First-principles data

r²SCAN+rVV10 predicts that a free-standing (-111) slab of monoclinic (P21/c) Hf0.5Zr0.5O2 with 6 cation layers (Hf and Zr in alternate planes, bare, doped with 1 N for O and 1 F for O per 44 Å² cell, dopants in the second cation layer) (remark: not checked against measurements) has an average number of cation neighbors of F of 3, an avg. bond length (F) of 2.200 angstrom, a mean Bader charge qB of fluorine of -0.79 e, an average number of cation neighbors of N of 4, an avg. bond length (N) of 2.140 angstrom and a mean Bader charge qB of nitrogen of -1.68 e.